Formula & Space group & Functional & Result & measured \\
\hline
LuScO3 & R-3 & r2SCAN, quasi-harmonic to first order & average linear CTE at 300 K (r2SCAN) 6.4 ×10⁻⁶ K⁻¹; mean α_L (r²SCAN, 300–1000 K) 7.7 ×10⁻⁶ K⁻¹; r2SCAN-calculated mean Grüneisen constant at 300 K 1.26; r2SCAN thermal pressure coefficient at 300 K 3.28 MPa/K & - \\
3C-AlN & - & r2SCAN, quasi-harmonic to first order & average linear CTE at 300 K (r2SCAN) 3.1 ×10⁻⁶ K⁻¹; mean α_L (r²SCAN, 300–1000 K) 5.0 ×10⁻⁶ K⁻¹; r2SCAN-calculated mean Grüneisen constant at 300 K 0.81; r2SCAN thermal pressure coefficient at 300 K 1.92 MPa/K & AlN (P63mc): linear thermal expansion coefficient = 4.4 10⁻⁶/K (ceramic, approximate) \\
LaGeBO5 stillwellite & P31 & r2SCAN, quasi-harmonic to first order & average linear CTE at 300 K (r2SCAN) 4.2 ×10⁻⁶ K⁻¹; mean α_L (r²SCAN, 300–1000 K) 5.5 ×10⁻⁶ K⁻¹; r2SCAN-calculated mean Grüneisen constant at 300 K 0.78; r2SCAN thermal pressure coefficient at 300 K 1.77 MPa/K & - \\
GaSbO4 & Cmmm & r2SCAN, quasi-harmonic to first order & average linear CTE at 300 K (r2SCAN) 5.3 ×10⁻⁶ K⁻¹; mean α_L (r²SCAN, 300–1000 K) 6.8 ×10⁻⁶ K⁻¹; r2SCAN-calculated mean Grüneisen constant at 300 K 1.10; r2SCAN thermal pressure coefficient at 300 K 3.05 MPa/K & - \\
AlAsO4 & Cmmm & r2SCAN, quasi-harmonic to first order & average linear CTE at 300 K (r2SCAN) 6.0 ×10⁻⁶ K⁻¹; mean α_L (r²SCAN, 300–1000 K) 7.9 ×10⁻⁶ K⁻¹; r2SCAN-calculated mean Grüneisen constant at 300 K 1.29; r2SCAN thermal pressure coefficient at 300 K 3.85 MPa/K & - \\
NaSrMg & P3m1 & r2SCAN, quasi-harmonic to first order & average linear CTE at 300 K (r2SCAN) 28.3 ×10⁻⁶ K⁻¹; r2SCAN-calculated mean Grüneisen constant at 300 K 1.20; r2SCAN thermal pressure coefficient at 300 K 1.35 MPa/K & - \\
IrSi3As3 & Cm & r2SCAN, quasi-harmonic to first order & average linear CTE at 300 K (r2SCAN) 5.6 ×10⁻⁶ K⁻¹; mean α_L (r²SCAN, 300–1000 K) 6.3 ×10⁻⁶ K⁻¹; r2SCAN-calculated mean Grüneisen constant at 300 K 1.05; r2SCAN thermal pressure coefficient at 300 K 2.02 MPa/K & - \\
Ni5O4S & P63/mmc & r2SCAN, quasi-harmonic to first order & average linear CTE at 300 K (r2SCAN) 11.4 ×10⁻⁶ K⁻¹; mean α_L (r²SCAN, 300–1000 K) 12.8 ×10⁻⁶ K⁻¹; r2SCAN-calculated mean Grüneisen constant at 300 K 1.75; r2SCAN thermal pressure coefficient at 300 K 6.19 MPa/K & - \\
VCrAl2 & Fm-3m & r2SCAN, quasi-harmonic to first order & average linear CTE at 300 K (r2SCAN) 11.4 ×10⁻⁶ K⁻¹; mean α_L (r²SCAN, 300–1000 K) 12.5 ×10⁻⁶ K⁻¹; r2SCAN-calculated mean Grüneisen constant at 300 K 1.51; r2SCAN thermal pressure coefficient at 300 K 3.81 MPa/K & - \\
Mg6ZnBe5Si6O24 & P1 & r2SCAN, quasi-harmonic to first order & average linear CTE at 300 K (r2SCAN) 2.2 ×10⁻⁶ K⁻¹; mean α_L (r²SCAN, 300–1000 K) 4.2 ×10⁻⁶ K⁻¹; r2SCAN-calculated mean Grüneisen constant at 300 K 0.38; r2SCAN thermal pressure coefficient at 300 K 0.92 MPa/K & - \\
Lu4Zr3O12 & P-1 & r2SCAN, quasi-harmonic to first order & average linear CTE at 300 K (r2SCAN) 6.1 ×10⁻⁶ K⁻¹; mean α_L (r²SCAN, 300–1000 K) 7.3 ×10⁻⁶ K⁻¹; r2SCAN-calculated mean Grüneisen constant at 300 K 1.23; r2SCAN thermal pressure coefficient at 300 K 3.14 MPa/K & - \\
Os11IrSi12 & P1 & r2SCAN, quasi-harmonic to first order & average linear CTE at 300 K (r2SCAN) 3.8 ×10⁻⁶ K⁻¹; mean α_L (r²SCAN, 300–1000 K) 4.1 ×10⁻⁶ K⁻¹; r2SCAN-calculated mean Grüneisen constant at 300 K 0.88; r2SCAN thermal pressure coefficient at 300 K 2.37 MPa/K & - \\
Nd4Zn12PbSnGe4 & Pmm2 & r2SCAN, quasi-harmonic to first order & average linear CTE at 300 K (r2SCAN) 18.8 ×10⁻⁶ K⁻¹; r2SCAN-calculated mean Grüneisen constant at 300 K 2.06; r2SCAN thermal pressure coefficient at 300 K 4.20 MPa/K & - \\
BaCaLa2O2F6 & R3m & r2SCAN, quasi-harmonic to first order & average linear CTE at 300 K (r2SCAN) 16.6 ×10⁻⁶ K⁻¹; mean α_L (r²SCAN, 300–1000 K) 17.7 ×10⁻⁶ K⁻¹; r2SCAN-calculated mean Grüneisen constant at 300 K 1.96; r2SCAN thermal pressure coefficient at 300 K 4.43 MPa/K & - \\
Si7C & P-43m & r2SCAN, quasi-harmonic to first order & average linear CTE at 300 K (r2SCAN) 3.3 ×10⁻⁶ K⁻¹; mean α_L (r²SCAN, 300–1000 K) 4.6 ×10⁻⁶ K⁻¹; r2SCAN-calculated mean Grüneisen constant at 300 K 0.60; r2SCAN thermal pressure coefficient at 300 K 1.09 MPa/K & - \\
DyMg2Zn & F-43m & r2SCAN, quasi-harmonic to first order & average linear CTE at 300 K (r2SCAN) 17.1 ×10⁻⁶ K⁻¹; mean α_L (r²SCAN, 300–1000 K) 17.8 ×10⁻⁶ K⁻¹; r2SCAN-calculated mean Grüneisen constant at 300 K 1.43; r2SCAN thermal pressure coefficient at 300 K 2.63 MPa/K & - \\